DFT results

Task: estimate the r2SCAN, of the electrons alone, at long wavelengths result for ZrMo₂O₈ in P3̄m1, trigonal.
Answer: double refraction 0.165 and refr. index 1.972

Task: estimate the HSE06, of the electrons alone, at long wavelengths result for HfGeO₄ in I4₁/amd, tetragonal.
Answer: double refraction 0.104 and refr. index 1.944

Q: What does r2SCAN, of the electrons alone, at long wavelengths give for Ba6La2In4O15 in Cc?
A: The double refraction is 0.024 and the refr. index is 2.019.

Task: estimate the HSE06, of the electrons alone, at long wavelengths result for Ba₃W₂O₉ in R3̄c, rhombohedral.
Answer: double refraction 0.038 and refr. index 1.922

Task: estimate the HSE06, of the electrons alone, at long wavelengths result for xenotime YPO₄.
Answer: double refraction 0.099 and refr. index 1.734
When YPO4 (I41/amd) is measured, the size of the birefringence is 0.096 (xenotime) and the refractive index is 1.72.

Q: What does HSE06, on the structure from r2SCAN, of the electrons alone, at long wavelengths give for Ruddlesden–Popper Ca₃Mn₂O₇ in Cmc2₁, orthorhombic?
A: The double refraction is 0.086 and the refr. index is 2.354.

Task: estimate the HSE06, on the structure from r2SCAN+U, of the electrons alone, at long wavelengths result for spinel Ni₂GeO₄.
Answer: double refraction 0.000 and refr. index 2.029

Task: estimate the r2SCAN, of the electrons alone, at long wavelengths result for CaZrV₂O₈ in I4̄m2, tetragonal.
Answer: double refraction 0.225 and refr. index 2.096